Computed values

We ran transition-state theory on rev-vdW-DF2//r²SCAN+rVV10 on the reaction [C2H3O2]* + Ru(tmm)(CO)3 → [C2H3O2]Ru(tmm)(CO)2* + CO (Ru(tmm)(CO)3 = tricarbonyl(trimethylenemethane)ruthenium) at a full inhibitor layer of acetic acid (bound by AcOH → C2H3O2* + ½ H2; 6.8 per nm²), less one molecule per cell, on bare Co(0001) slab (lateral cell area 1.47 nm², under 10 Pa of gas) (remark: not checked against measurements; an upper limit; from a constrained structure, not a true saddle; the final products' energy is unknown; the true top may be higher; with estimated vibrations) and found that its log10 of the net rate per site in s⁻¹ at 150 °C, for this reaction in the absence of competing ones is -16.2, its log10 of the net rate per site in s⁻¹ at 250 °C, for this reaction in the absence of competing ones is -13.4 and its log10 of the net rate per site in s⁻¹ at 350 °C, for this reaction in the absence of competing ones is -11.4.

When a shorted capacitor of tetragonal (P4mm) PbTiO3 (001) between RuO2-ended SrRuO3(001) electrodes (17 cation planes thick, ending in PbO, cubic perovskite SrRuO3 strained to fit the film, abrupt single-domain model, with Sr in place of all the outermost cations at its top interface, polarized away from the top interface) is calculated with RPBE on r²SCAN+rVV10 geometries (remark: not checked against measurements; sensitive to spin; a band edge is near the Fermi level in r2SCAN+rVV10, so carriers may spill into the film; a band edge is near the Fermi level in r2SCAN+rVV10, so carriers may spill into the film in the reference capacitor), the Δ(E_CBM − EF) at the top interface relative to the stoichiometric termination is 0.26 eV.

When an O vacancy with added H and F near the interface of amorphous Al2O3 on bixbyite In2O3(001) (in bixbyite In2O3, 0.0 Å from interface 1) is calculated with HISS (remark: one site in one model; not checked against measurements), the passivation reaction energy (negative if exothermic) exchanging atoms with H2 molecules and F2 molecules (Fermi level at mid-gap of bixbyite In2O3) is -6.48 eV and the passivation reaction energy (negative if exothermic) from HF (Fermi level at mid-gap of bixbyite In2O3) is -3.44 eV.

We ran r²SCAN+rVV10 on a single Ti adatom on a free monolayer of MoS2, with one top S in 16 missing (unreacted with the surface) (remark: this method missed its lab check) and found that its −E_ads, relative to the free atom (positive for stable adsorption) is 5.17 eV.

When wurtzite AlN with Lu on 4.17% of the cation sites (stress-free, one quasi-random Al46Lu2N48 cell) is calculated with GGA-PBEsol (remark: not checked against measurements), the cell length a is 3.137 Å and the c-axis lattice constant is 5.004 Å.

When hexafluorobutadiene adsorbed on bare Ru(0001) (adsorbed without dissociation, 0.99/nm²) is calculated with r²SCAN+rVV10, the E_def,surf is 0.25 eV, the adsorbate distortion energy is 4.86 eV, the adsorbate-surface interaction energy relative to the deformed fragments is -8.20 eV and the ΔEc,nl on adsorption (nonlocal dispersion term) is -0.75 eV.

When the F_O–H_i pair in sapphire (aluminum(III) oxide) (charge -1, spin 1/2, about C1 symmetry, nucleus: O with 4 Al at 1.79 to 2.06 Å, 1.88 Å from the atom with the most spin) is calculated with r²SCAN on HSE06 geometries (remark: this charge is never the stable one; in a test radical the isotropic part was over 25% off the all-electron value), the isotropic hyperfine parameter a for ¹⁷O is -196 MHz and the ¹⁷O dipolar hyperfine coupling T (A∥ = a_iso + 2T) is -12.4 MHz.

We ran r2SCAN meta-GGA on Cr on Hf's site in monoclinic HfO2 (space group P21/c) (net spin 3 μB at charge -1 and 4 μB at charge -2) (remark: one vibration describes it poorly; the host also self-traps holes; from an extrapolated curve; such barriers missed their lab check, and real ones can be far lower) and found that its ΔEb for hole capture, q = -2 (classical, from potential energy curves along the configuration coordinate) is 1.60 eV and its hole capture barrier from Marcus theory (initial charge state -2) is 0.98 eV.

When a Zn atom (with a share of the trapped electrons; neighbours O at 1.97, 2.04 and 2.07 Å; nearest metal Zn at 2.50 Å; 3.55 Å from the defect) at interstitial H (charge -1; as a hydroxyl; nearest metals Ga at 2.3 Å, Zn at 2.4 Å, Zn at 2.5 Å, Zn at 2.6 Å and Zn at 2.6 Å) in amorphous In-Ga-Zn-O (In:Ga:Zn = 1:3:6) is calculated with r²SCAN ΔSCF (remark: not checked against measurements; a learned potential made the glass; metals trap two of the electrons, and in HSE06 such forms are almost never as stable as charge +1; includes a lasting rearrangement of the glass; without the cell's charged background, about 0.2 eV higher per unit of positive charge), the Zn 2p core-level binding energy shift relative to the Zn average in the defect-free film is -0.08 eV.

When V_O defect in amorphous Ga-Zn oxide, Ga/Zn = 2/1 (sample #6, 168 atoms) is calculated with HISS + transition-state theory with r²SCAN prefactors (remark: a learned potential made the glass; not checked against measurements; the highest saddle's energy is only estimated), the log D (base 10, D in cm²/s) for the +2 charge state at 100 °C is -20.4, the log D (base 10, D in cm²/s) for the +2 charge state at 200 °C is -16.3, the log D (base 10, D in cm²/s) for the +2 charge state at 300 °C is -13.6 and the log D (base 10, D in cm²/s) for the +2 charge state at 400 °C is -11.8.

When the reaction Si-O + H2O → Si-OH + H-O of one molecule with one Si-O bond in Si28B6P4O75 glass (a borophosphosilicate with Si, B and P in the atomic proportions 14:3:2) (prior to gas exposure, at one typical 1.62 Å bond between the Si to be attacked (bound to 4 O) and the leaving O (bound to 2 Si, bond angle 143°)) is calculated with r²SCAN+rVV10 (remark: the glass is a bond-switching model), the partial charge of the attacked silicon from Bader analysis is 3.27 e and the Bader charge q(O) of the leaving atom is -1.63 e.

We ran HSEsol on the B_Mg–v_Mg pair in MgO (magnesium monoxide) (lowest-energy configuration for each charge state) (remark: not checked against measurements) and found that its lowest eigenvalue of the elastic dipole tensor in charge state -1, with the Fermi level at the VBM (positive for lattice expansion) is -3.2 eV, its intermediate principal component of the defect elastic dipole in charge state -1, Fermi energy at the valence-band maximum, positive for a defect that expands the host is 0.3 eV and its highest principal component of the elastic dipole tensor, P_max (charge state -1, Fermi level at the valence band maximum, positive for expansion of the host) is 7.4 eV.

We ran r²SCAN+rVV10//rev-vdW-DF2 on the Co(PF2)(PF3)* fragmentation step giving Co(PF3)* + PF2* on a CoAl(110) slab with an Al/Co mixed termination (remark: this method puts whole depositions too far uphill; the energy of spin polarization is rev-vdW-DF2's; the slab's lower magnetic state isn't used) and found that its reaction energy E_rxn, non-interacting separate adsorbates is -0.07 eV.

When the gas-phase dissociative electron attachment e⁻ + GaF(OH) → GaF + OH⁻ is calculated with B2GP-PLYP-D3(BJ)//ωB97X-D3(BJ) (remark: not checked against measurements), the reaction threshold energy from thermochemistry at 0 K is 0.19 eV.

When an isolated Be⁰–Se⁰ atom pair (spin treatment: unrestricted, state: lowest found) is calculated with scalar-relativistic r²SCAN, the S² expectation value at an internuclear distance of 1.4 Å is 0.00, the S² expectation value at an internuclear distance of 1.5 Å is 0.00 and the S² expectation value at an internuclear distance of 1.6 Å is 0.00.

We ran CCSD(T)//ωB97X-D3(BJ) on gaseous LuBr3 (name: lutetium tribromide) (remark: not checked against measurements) and found that its vertical ionisation energy (VIE) is 10.79 eV, its adiabatic ionisation energy is 10.12 eV, its electron affinity at the fixed neutral geometry is 1.46 eV, its adiabatic electron affinity (EA_a) is 1.67 eV and its anion vertical electron detachment energy (VEDE) is 1.78 eV.

We ran r²SCAN+rVV10 on a Cu monomer on a pseudomorphic Zn monolayer supported on Cu(111) (remark: the added element's arrangement is assumed) and found that its shortest distance to an Zn atom at the transition state of the lowest-barrier hop is 2.35 Å, its height above the topmost atom of the clean surface at the saddle point of the lowest-barrier hop is 1.70 Å, its QTAIM (Bader) charge at the saddle point of the lowest-barrier hop is -0.02 e and its absolute Hirshfeld spin moment of the adatom at the saddle point of the easiest hop is 0.00 μB.

We ran HSE06 hybrid DFT on Al on Si's site next to a vacancy of O in alpha-quartz SiO2 (space group P3221) (in its lowest form at each charge) (remark: not checked against measurements) and found that its formation energy relative to the unstrained crystal at -1.5% hydrostatic volume strain, charge -1, Fermi energy at the valence band edge is 16 meV, its formation energy relative to the unstrained crystal at +1.5% hydrostatic volume strain, charge -1, Fermi energy at the valence band edge is -20 meV, its formation energy at -2% (001) biaxial strain relative to the unstrained crystal, charge state -1, Fermi level at the valence band maximum is 52 meV, its formation energy at +2% (001) biaxial strain relative to the unstrained crystal, charge state -1, Fermi level at the valence band maximum is -77 meV, its E_form(ε = -1%) − E_form(ε = 0), uniaxial σ ∥ [100], q = -1, EF = EV, lowest-energy orientation is 5 meV and its E_form(ε = +1%) − E_form(ε = 0), uniaxial σ ∥ [100], q = -1, EF = EV, lowest-energy orientation is -43 meV.

When N on Al's site in wurtzite AlN (space group P63mc) (charge -1, spin 1/2, about Cs symmetry, nucleus: Al with 4 N at 1.89 to 1.90 Å, 5.89 Å from the atom with the most spin, mean of 2 alike) is calculated with PBEsol on HSE06 geometries (remark: the isotropic part lacks core polarization), the ²⁷Al isotropic hyperfine coupling constant is 3.31 MHz and the axial hyperfine coupling constant b of ²⁷Al with A∥ = a + 2b is 0.28 MHz.

When the gas-phase dissociative electron attachment e⁻ + Ge(OH)(dmap) → Ge(dmap) + OH⁻ (dmap: 1-dimethylamino-2-propoxo) is calculated with PBE0-D3(BJ)//ωB97X-D3(BJ) (remark: not checked against measurements), the reaction threshold energy from thermochemistry at 0 K is 2.65 eV.

We ran RPBE on W adatom (single) on W(110), top layer W_3Pt in composition (remark: the same calculation in r2SCAN+rVV10 missed its lab check on metal adatoms; the added element's arrangement is assumed) and found that its adsorption energy relative to the free atom (negative = bound) is -6.521 eV.

We ran optB88-vdW//rev-vdW-DF2 on CH2C(CH2)NH2* → CH2C(CH)NH2* + H* on the Mo/N-terminated β-Mo2N(001) surface (remark: the same calculation in rev-vdW-DF2 missed its lab check; the program warned about an electronic state) and found that its activation energy from the adsorbed reactant is 0.55 eV.

We ran PBE0-D3(BJ)//ωB97X-D3(BJ) on the dissociation of TaCl3Br into TaCl2Br and Cl in the gas phase (remark: not checked against measurements; a ground state's spin is unsure) and found that its dissociation energy at 0 K is 4.46 eV.

When the L12 Al3Sc(111) / CsCl-type IrAl(110) junction (bottom-up sequence, lattice matching 5:12 (surface cells), largest strain 1.8%, in-plane rotation of close-packed rows 19° per successive crystal) is calculated with LAK + Landauer transport (remark: the same calculation in r2SCAN missed its lab check on sharp joins of pure metals; an idealized interface; a layer is distorted or partly rebuilt), the specific resistance is 6.27 fΩ m², the average reflection probability for electrons incident from the lower Al3Sc is 79.2 %, the mean backscattering probability for electrons from the upper IrAl is 61.4 % and the areal Landauer conductance is 0.1122 ×10¹⁵ S/m².

When AuAl2 (gold dialuminide) (space group Fm-3m) (C1 (fluorite) structure, fully relaxed tensile deformation in the [111] direction) is calculated with r2SCAN meta-GGA, the transverse strain along [1-10] at 1% tensile strain is -0.3 %, the transverse strain along [1-10] at 2.5% tensile strain is -0.8 %, the transverse strain along [1-10] at 5% tensile strain is -1.5 %, the transverse strain along [1-10] at 7.5% tensile strain is -2.1 %, the transverse strain along [1-10] at 10% tensile strain is -2.7 % and the transverse strain along [1-10] at 12.5% tensile strain is -3.3 %.

When an O atom (bonded to 3 Ga; 3.10 Å from the defect) at interstitial H (charge +1; as a hydroxyl; nearest metals Ga at 2.4 Å, Ga at 2.5 Å, Ga at 2.6 Å, Ga at 2.7 Å and Ga at 3.2 Å) in non-crystalline Ga2O3 is calculated with r2SCAN meta-GGA (remark: not checked against measurements; a learned potential made the glass; without the cell's charged background, about 0.2 eV higher per unit of positive charge; with the core hole its sign may differ), the initial-state oxygen 1s core-electron binding energy minus its mean value in the film without defects is -0.37 eV and the initial-state contribution to the O 1s binding energy shift, referenced to the same atom with no defect present is 0.10 eV.

When one Pt atom on free-standing monolayer 1H-MoS2 with O in place of both S atoms of one column is calculated with rev-vdW-DF2 on r²SCAN+rVV10 geometries (remark: not checked against measurements), the barrier to cross the sheet from its landing position is 3.84 eV.

We ran ωB97M-V/C-PCM//B3LYP-D4 on the breaking of the silicon–silicon bond in Si(GeH3)(SiH3)(OH)-SiH3 (a molecular model of SiGe) by the OH⁻ ion in water (3 additional explicit H₂O, etchant at 1 mol L⁻¹, associative reaction path) (remark: this method missed its lab check) and found that its ΔG of the product complex vs. separated reactants (25 °C) is -103.0 kJ mol⁻¹.

When hexagonal ZnO (P63mc) in which In substitutes for 2.08% of the Zn (dopant concentration 8.8×10²⁰ cm⁻³) (neutral dopants in a periodic supercell, undoped r2SCAN lattice parameters, without SOC) is calculated with HSE06 on r²SCAN geometries (remark: this method missed its lab check), the c-axis optical effective mass of the undoped host at the same electron density in the rigid-band approximation is 0.408 m0 and the optical effective mass perpendicular to the c axis (undoped host, rigid bands, same electron concentration) is 0.425 m0.

We ran rev-vdW-DF2//r²SCAN+rVV10 on initially clean NiSi(010) (Pnma setting, b the shortest axis) after adsorption of 10.6 H/nm² (surface unit cell of 1.13 nm²) (remark: a rebuilt layer, which a real surface needn't reach; the starting surface has a lower form) and found that its work function is 4.93 eV and its ΔΦ relative to the unmodified surface is 0.06 eV.

We ran r²SCAN+rVV10 on GeCl4 on the hydroxylated (-111) facet of monoclinic-phase ZrO2 bearing 4.5 bridging OH nm⁻² (adsorbed without dissociation, 0.75/nm²) (remark: a bond of the surface opens) and found that its E_def,surf is 2.08 eV, its adsorbate distortion energy is 3.05 eV, its adsorbate-surface interaction energy relative to the deformed fragments is -7.16 eV, its ΔEc,nl on adsorption (nonlocal dispersion term) is -0.57 eV, its zero-point energy change upon adsorption (ΔZPE) is 0.03 eV and its largest harmonic wavenumber of the adsorbed species is 387 cm-1.

We ran PBEsol + Boltzmann transport with a constant mean free path on Cr3Si-type Mo3Os (r2SCAN-relaxed structure) (remark: not checked against measurements) and found that its orbital MR (B ⊥ I, Bλ = 100 T nm, three-axis average) is 3.6 %, its orbital MR (B ⊥ I, Bλ = 1000 T nm, three-axis average) is 78 %, its three-axis-averaged longitudinal orbital magnetoresistance at Bλ = 100 T·nm is 1.3 % and its three-axis-averaged longitudinal orbital magnetoresistance at Bλ = 1000 T·nm is 19 %.